Computed values

| formula | symmetry | case | method | remark | result |
|---|---|---|---|---|---|
| clean TiC(100) | - | reaction MoO2Cl2 → MoOCl2* + O*, cell footprint 1.21 nm², gas pressure set to 10 Pa | transition-state theory on rev-vdW-DF2//r2SCAN+rVV10 | this method missed its lab check on sticking probabilities; a higher saddle may lie on the way; with estimated vibrations | log10[k(250 °C)/s⁻¹] for the adsorbed precursor state reacting -2.5 |
| gaseous InEtCl2 | - | name: dichloro(ethyl)indium | ωB97M-V//ωB97X-D3(BJ) | - | C(2p) character of the hole left by vertical ionisation 46 %; Cl(3p) character of the hole left by vertical ionisation 33 %; H(1s) character of the hole left by vertical ionisation 9 %; In(5s) character of the hole left by vertical ionisation 5 %; r_rms of the orbital vacated on vertical ionisation 2.3 Å |
| reduced-density amorphous InGaZnO4 (ρ = 5.53 g cm⁻³) | - | Ga atom (neighbours O at 1.83, 1.83, 1.84 and 1.85 Å; nearest metal In at 3.04 Å; 4.77 Å from the defect) at an O vacancy (charge +1; the missing O was bonded to 1 Ga and 2 Zn; nearest metals Ga at 1.6 Å, Zn at 1.9 Å, Ga at 3.0 Å, Zn at 3.2 Å and Ga at 3.7 Å) | r2SCAN meta-GGA | a learned potential made the glass; this form is never the stable one in HSE06 | local s spin magnetization inside the PAW sphere 0.001 electrons; α minus β p-electron population in the atom's PAW sphere 0.001 electrons; d spin density integrated over the atom's PAW sphere 0.001 electrons |
| the reaction Al(N(CH3)2)Br* → Al(N(CH3)2)* + Br* on Al-terminated γ-TiAl(110) | - | - | harmonic transition-state theory on rev-vdW-DF2 | this method missed its lab check on barriers | log10 of the forward rate constant in s⁻¹ at 200 °C 4.8; log10 of the forward rate constant in s⁻¹ at 300 °C 6.2; log10 of the forward rate constant in s⁻¹ at 400 °C 7.1; base-10 logarithm of the per-site reverse rate constant in s⁻¹ at 300 °C and unit coverages 12.7 |
| SiH2OC(CF3)(CHC(CF3)(O))* → hfac* + SiH2* on Cu(111) | - | hfac: hexafluoroacetylacetonate | harmonic transition-state theory on r2SCAN+rVV10//rev-vdW-DF2 | the same calculation in rev-vdW-DF2 missed its lab check on barriers | log10 of the forward rate constant in s⁻¹ at 200 °C 7.0; log10 of the forward rate constant in s⁻¹ at 300 °C 8.0; log10 of the forward rate constant in s⁻¹ at 400 °C 8.7; base-10 logarithm of the per-site reverse rate constant in s⁻¹ at 300 °C and unit coverages 10.5 |
| anatase TiO2 with 2 Ce for Ti in 8 formula units | - | one quasi-random cell, stress-free, space group P-1, the ideal anatase cell's axes a ≤ b | GGA-PBEsol | the same calculation in r2SCAN+rVV10 missed its lab check; the anatase cell is partly reconstructed | a-axis soft-mode frequency 238 cm-1; soft TO mode frequency for E ∥ b 95 cm-1; c-axis soft-mode frequency 137 cm-1; soft-mode dielectric strength normalised to the sum over all polar phonons (E ∥ a) 0.28; fraction of the b-axis ionic permittivity due to the soft mode 0.49; ratio of the soft-mode dielectric strength to the ionic permittivity along c 0.40 |
| gas-phase dissociative ionization e⁻ + 1,4-C6H4(NH2)2 → C6H7N2⁺ (SMILES [NH]c1ccc(N)cc1) + H + 2 e⁻ | - | parent molecule: 1,4-diaminobenzene | B2GP-PLYP-D3(BJ)//ωB97X-D3(BJ) | this method's mean absolute error is over its lab check's limit | thermochemical onset at 0 K 10.21 eV |
| Pca2_1 Hf0.5Zr0.5O2:(Y,Sc) with 3.12% Y and 3.12% Sc on the cation sublattice and 1.56% charge-compensating V_O on the O sublattice | - | zero pressure, one Hf15Zr15YScO63 SQS | r2SCAN+rVV10 | not checked against measurements | lattice constant a 5.251 Å; lattice parameter b 5.050 Å; cell parameter c 5.084 Å |
| gaseous ZrCl3(NSi2H6)⁺ | - | doublet, cation of: trichloro(disilylamido)zirconium | ωB97X-D3(BJ) | - | charge on the Zr atom from Hirshfeld population analysis (HPA) 0.74 e; net charge on each Cl atom from Hirshfeld population analysis -0.08 e; Hirshfeld charge on the disilylamido ligand 0.51 e; Hirshfeld ρ_s(Zr) 0.03; Hirshfeld N_α − N_β for each Cl atom 0.02; Hirshfeld spin population on the disilylamido ligand 0.93 |
| gas-phase reaction SiHF3 → SiF2 + HF | - | - | ωB97M(2)//PBE0-D3(BJ) | the same calculation in ωB97M-V missed its lab check on main-group barriers | activation enthalpy at 298 K (one step) 363.9 kJ mol⁻¹ |
| 3-atom Ir cluster on bare hexagonal La2O3(0001) | - | most stable isomer identified, with any surface reaction | r2SCAN+rVV10 | may include a change of the surface itself; it reacts with the surface, and a lower structure may well be missing | minimum Ir-Ir interatomic distance in the cluster 2.40 Å; d_min(O_surf) 1.91 Å; Σq_Bader over the cluster atoms -0.38 e; μ_spin(cluster), Hirshfeld 0.8 μ_B; adhesion energy of the cluster to the support, without cluster relaxation energy (positive = attractive) 6.05 eV |
| gaseous ReH4 | - | name: rhenium tetrahydride | binary-encounter-Bethe (BEB) theory on Hartree-Fock orbitals with an ωB97M-V threshold | not checked against measurements; Hartree-Fock's electronic state may differ from DFT's | 70 eV total electron ionisation (EI) cross-section 7.42 Å²; 100 eV total electron ionisation (EI) cross-section 7.07 Å²; 200 eV total electron ionisation (EI) cross-section 5.50 Å²; 500 eV total electron ionisation (EI) cross-section 3.19 Å²; 1000 eV total electron ionisation (EI) cross-section 1.93 Å² |
| α-aluminum oxide | R-3c | V_Al–C_Al complex, charge +2, spin 2, about C1 symmetry, nucleus: Al with 6 O at 1.82 to 2.05 Å, 1.89 Å from the atom with the most spin | HSE06 hybrid DFT | the ground state is unsure; the isotropic part lacks core polarization | ²⁷Al principal hyperfine constant A_ii (smallest in magnitude) -6.01 MHz; principal ²⁷Al hyperfine coupling of second-largest magnitude -6.64 MHz; principal ²⁷Al hyperfine coupling of largest magnitude -7.01 MHz |
| cyclo[CCHCHCHCH] adsorbed on Rh(111) | - | - | optB88-vdW//rev-vdW-DF2 | the same calculation in rev-vdW-DF2 missed its lab check | E_form using CH4 gas and H2 gas as references 4.90 eV |
| MoO2Br adsorbed on Mo(321) | - | - | detailed balance with unit sticking on r2SCAN+rVV10//rev-vdW-DF2 | the same calculation in rev-vdW-DF2 missed its lab check on binding energies; some starts fell apart, so it may be short-lived | lg(k_des/s⁻¹) at T = 200 °C -57.9; lg(k_des/s⁻¹) at T = 300 °C -44.6; lg(k_des/s⁻¹) at T = 400 °C -35.2 |
| amorphous In-Ga-Zn oxide (In:Ga:Zn = 3:1:2) | - | In atom (bonded to 5 O; 3.26 Å from the defect) at interstitial H (charge +1; as a hydroxyl; nearest metals In at 2.6 Å, In at 2.6 Å, In at 2.7 Å, In at 3.1 Å and In at 3.3 Å) | r2SCAN meta-GGA | such values missed their lab check, which had only other elements; a learned potential made the glass; the sign means little, as η is near 1 | ¹¹⁵In quadrupole coupling C_Q (eQV_zz/h) -174 MHz; asymmetry η_Q of the quadrupole coupling tensor 0.98 |
| clean C54-TiSi2(001) | - | Cl atom (bonded to Hf) of intact adsorbed HfCl4, surface coverage 0.64 nm⁻² | r2SCAN on r2SCAN+rVV10 geometries | the thin slab distorts; the surface is metastable, as it has a lower form; partly dissociated, with a bond stretched by over 18% | net Bader charge of the chlorine atom in the ground state -0.66 e; QTAIM charge of Cl in the presence of the core hole, including the hole's charge 0.02 e; Bader electrons gained by the adsorbate upon core-hole creation (overestimates the charge transfer) 0.60 |
| bare (110)-oriented tungsten surface | - | ordered monolayer of the phosphonic acid C12H27O3P (R-PO(OH)2 → RPO3* + H2, R = dodecyl), 3.54 × 10¹⁴ molecules/cm², 1 per cell | rev-vdW-DF2 | this kind of calculation missed its lab check; such changes were mostly too negative | work function shift ΔΦ on coating -1.64 eV |
| α-quartz SiO2(0001) with 9.7 geminal silanols per nm² | - | band of the bend of OH bonded to Si (mixed with the antisymmetric Si-O stretch of OH bonded to Si; motion of the slab's own bonds; the lower in wavenumber of 2 such; 5 modes per cell), 1.4 nm² cell | GGA-PBEsol | not checked against measurements | out-of-plane IR intensity per cell 180 km/mol |
| perovskite-type CaTiO3 in which scandium replaces 1 of the titanium atoms and fluorine replaces 1 of the oxygen atoms in 8 formula units | - | most favorable arrangement found, cell and ions relaxed, space group P1, referred to pseudo-cubic axes a ≤ b ≤ c | DFT-LDA | the same calculation in r2SCAN+rVV10 missed its lab check; functionals disagree on how polar it is; the cell is polar, so this may be a frozen ferroelectric's response | a-axis soft-mode frequency 110 cm-1; soft TO mode frequency for E ∥ b 69 cm-1; c-axis soft-mode frequency 69 cm-1; soft-mode dielectric strength normalised to the sum over all polar phonons (E ∥ a) 0.16; fraction of the b-axis ionic permittivity due to the soft mode 0.39; ratio of the soft-mode dielectric strength to the ionic permittivity along c 0.46 |
| diamond cubic silicon | Fd-3m | point defect C_i, charge +1, spin 1/2, about C2v symmetry, nucleus: Si with 4 Si at 2.34 to 2.36 Å, 6.77 Å from the atom with the most spin, mean of 4 alike | r2SCAN on HSE06 geometries | - | net spin within the atom's Voronoi cell 0.003 electrons |
| rutile stannic oxide | P4_2/mnm | point defect Si_Sn, most stable configuration of each charge state | DD-r2SCAN | not checked against measurements | (+/0) defect level above the top of the valence band 1.09 eV; pressure dependence of the (+1/0) level above E_V, d(E_T − E_V)/dP -15 meV/GPa; d[E_C − ε(+1/0)]/dP 69 meV/GPa |
| a-InZnO (In:Zn = 1:5) | - | In atom (bonded to 5 O; 2.88 Å from the defect) at an O vacancy holding two H (charge +2; as one H on metal and a hydroxyl; the missing O was bonded to 3 In; nearest metals In at 2.1 Å, In at 2.2 Å, In at 2.9 Å, Zn at 3.5 Å and In at 3.6 Å) | LAK on r2SCAN geometries | such values missed their lab check, which had only other elements; a learned potential made the glass | ¹¹⁵In quadrupole coupling C_Q (eQV_zz/h) 266 MHz |
| AlAs | F-43m | Te on As's site at the antiphase boundary on (110), after sliding sideways from the ideal structure, charge +1 | HSE06 on r2SCAN geometries | not checked against measurements; the reference site may not be converged | ΔE_seg (site adjacent to the fault plane, nearest position, negative = segregation favored) 0.162 eV; ΔE_seg (most favorable site near the fault, negative = segregation favored) 0.000 eV |
| the aqueous cleavage of the Si-N bond of Si(OH)3-NH2 (a cluster model of silicon nitride) by acid hydrolysis with H3O⁺ | - | 3 further explicit waters, etchant at 1 mol/L, associative path | LC-ωPBE-D3(BJ)/SMD//B3LYP-D4 | this method missed its lab check; in ωB97M-V/SMD it lies below a neighboring minimum, so is no barrier from that side | TS2 free energy referenced to the free reactants (H-transfer step, T = 25 °C) -6.5 kJ mol⁻¹ |
| clean TiN(100) surface | - | ordered monolayer of the phosphonic acid C12H27O3P (R-PO(OH)2 → RPO3H* + ½ H2, R = dodecyl), 3.74 × 10¹⁴ molecules/cm², 1 per cell | rev-vdW-DF2 | - | total number of gauche linkages in the tails 0 per cell; mean count of surface attachment bonds 2 per molecule; mean bond length between adsorbate O and surface Ti 2.07 Å |
| dissociative electron capture by gaseous Ga(GeH3)Cl2 to give Ga(GeH3)Cl⁻ and atomic chlorine | - | - | PBE0-D3(BJ)//ωB97X-D3(BJ) | not checked against measurements | thermochemical onset at 0 K 1.94 eV |
| the reaction SiH4* + Cl* → SiH3* + HCl* on Co/Si-terminated CoSi(100) precovered with 8.5 Cl per nm² | - | 1.17 nm² cell | rev-vdW-DF2 | not checked against measurements; the surface itself rearranges; the layer rearranges into a higher form than its reference, and a lower one may exist | reaction energy relative to isolated adsorbed species, without coadsorbate interactions -0.22 eV |
| amorphous HfOF2 | - | reaction HfBr* + F* + HBr(g) → HfBr2* + HF(g) at a top Hf atom (originally bonded to 6 F), 1.39 nm² cell | ωB97M-V//r2SCAN+rVV10 | not checked against measurements; one site of one small amorphous model | ligand uptake energy (negative = exothermic) 0.07 eV |
| ferroelectric lithium tantalate | R3c | point defect Ti_i | r2SCAN meta-GGA | - | nearest-neighbour Ti–O distance, charge state +2 2.01 Å |
| PtAl2 (platinum dialuminide) | Fm-3m | fluorine trapped by the aluminum vacancy, F with 2 Al neighbors, one Pt vacates its site to form the antisite Pt_Al | r2SCAN meta-GGA | - | F vibrational energy ħω (lowest of three modes, frozen host lattice) 16 meV; F vibrational energy ħω (middle of three modes, frozen host lattice) 39 meV; vibrational quantum hν of F in a rigid host (stiffest of three modes) 47 meV |
| hydroxylated monoclinic HfO2(001), with 7.6 bridging OH per nm², after replacing 3.8 OH per nm² by Cl | - | reaction OH(surface) + 1/2 Cl2(g) → Cl(surface) + 1/2 O2(g) + 1/2 H2(g), 1.05 nm² cell | HSE06//r2SCAN+rVV10 | not checked against measurements | mean energy of reaction for building up this coverage from zero 1.62 eV |